Formula	Symmetry	System	Theory	Remark	Result
amorphous InGaZnO_x (In/Ga/Zn molar ratio 1/3/6)	-	O atom (bonded to 2 Ga and 2 Zn; 2.69 Å from the defect) at an O vacancy holding one H (charge -1; as H on metal; the missing O was bonded to 1 In, 1 Ga and 2 Zn; nearest metals Zn at 1.5 Å, Ga at 1.7 Å, Zn at 2.0 Å, In at 2.6 Å and Ga at 3.5 Å)	r2SCAN meta-GGA	such values missed their lab check; a learned potential made the glass; metals trap two of the electrons, and in HSE06 such forms are almost never as stable as charge +1; the sign means little, as η is near 1	quadrupole coupling C_Q of ¹⁷O 2.56 MHz; field-gradient asymmetry η 0.95
3C-SiC	#216	Si interstitial, 3C polytype, charge +2, spin 1, about C3v symmetry, nucleus: Si with 4 C at 1.81 to 2.00 Å and 1 Si at 2.40 Å, 2.4 Å from the atom with the most spin, mean of 3 alike	DD-PBE0 on HSE06 geometries	the ground state is unsure; the cell is far too small for this state	net spin on the atom (in its Voronoi cell) 0.045 electrons
Si(100)-2×1 with each dimer capped by one NH₂ and one H and all NH₂ aligned along one side of the row	-	etch step (*Si)2(*SiH)Si(NH2) + HBr(g) → (*Si)2SiBr(NH2) + *SiH2 (HBr breaking the Si-Si dimer bond), 1.18 nm² supercell	rev-vdW-DF2//r²SCAN+rVV10	r2SCAN+rVV10 missed its lab check on barriers; a higher saddle may lie on the way	transition-state energy (relative to the separated reactants) 0.29 eV; reverse barrier 1.32 eV
fluorinated wurtzite ZnO(0001), with 5.6 bridging F per nm²	-	band of the symmetric Zn-F stretch of F bonded to three Zn (6 modes per cell), 1.1 nm² supercell	r²SCAN+rVV10	the slab has an unscreened polarization field	mean length of the stretching bonds 2.105 Å; Cartesian force constant between the bond's two atoms (along the bond) 2.3 eV/Å²
zircon (ZrSiO₄)	-	F-La pair (F_O–La_Zr), charge -1, spin 1/2, about Cs symmetry, nucleus: La with 7 O at 2.31 to 2.48 Å and 1 F at 2.54 Å, part of the defect, 3.78 Å from the atom with the most spin	HSE06 hybrid DFT	this charge is never the stable one	net spin on the atom (in its Voronoi cell) 0.000 electrons
otherwise uncovered (110) surface of InAs	-	reaction PH2* → PH* + H* (decomposition of an adsorbed fragment; the group's H moves to a surface As atom that is three or more bonds from its site) at two bonded surface atoms (In-PH2 and As-H), surface cell area 1.57 nm²	r²SCAN+rVV10	the surface rearranged as it relaxed	zero-point correction to the activation barrier -0.06 eV
Ga dangling bond with three N back-bonds and added NH₂ near the Si₃N₄ interface on the polar faces of GaN	-	0.6 Å inside GaN from interface 1, Si₃N₄/GaN on the (0001) Ga face	r2SCAN meta-GGA	one site in one model; shallow levels aren't counted; a lower structure may be missing; its depth differs with its charge	stable charge across the gap of GaN 0.00 e
t-phase ZrO₂ (space group P42/nmc) with 6.25 cation% Ba and 12.5 cation% Ta	-	relaxed lattice parameters and positions (zero stress), one Zr₂₆Ta₄Ba₂O₆₄ SQS, no configurational averaging	r2SCAN meta-GGA	not checked against measurements; the tetragonal cell is distorted, and is tetragonal only on average	mean optical permittivity 5.09
ZnTe	-	Nb on the Zn site	r²SCAN+rVV10 with HSE06 band edges	spin-orbit coupling matters here, and is left out; less sure for a partly filled d or f shell	transition level above valence band (+1/0) 1.46 eV; transition level below conduction band (+1/0) 0.87 eV
gaseous TiCl4(py)⁺	-	doublet, cation of: tetrachloro(pyridine)titanium	ωB97X-D3(BJ)	-	zero-point energy 2.668 eV
amorphous In-Ga oxide (In:Ga = 1:2)	-	O atom (bonded to 3 Ga; 3.93 Å from the defect) at an O vacancy holding one H (charge -1; as H on metal; the missing O was bonded to 1 In and 3 Ga; nearest metals Ga at 1.4 Å, Ga at 2.0 Å, Ga at 2.3 Å, In at 3.1 Å and Ga at 3.3 Å)	HSE06 on r²SCAN geometries	such values missed their lab check; a learned potential made the glass; metals trap two of the electrons, and in HSE06 such forms are almost never as stable as charge +1	quadrupole coupling C_Q of ¹⁷O 3.51 MHz
attack of aqueous F⁻, accompanied by NH₄⁺, that breaks the Si–Si bond of the Si cluster model SiF₃-SiH₃	-	explicit solvation by 3 extra waters, 1 molar etchant in preassociated form, associative channel	ωB97M-V/SMD//B3LYP-D4	this method missed its lab check	electronic energy of the reactant complex relative to the separated reactants -32.5 kJ/mol; electronic energy of the first intermediate relative to the separated reactants (adduct) -87.4 kJ/mol; electronic energy of the second transition state relative to the separated reactants (Si-O forms) -72.4 kJ/mol; electronic energy of the second intermediate relative to the separated reactants (adduct) -78.5 kJ/mol; electronic energy of the third transition state relative to the separated reactants (Si-Si breaks) -9.1 kJ/mol; electronic energy of the third intermediate relative to the separated reactants (with the bond broken and a new group on the center) -16.5 kJ/mol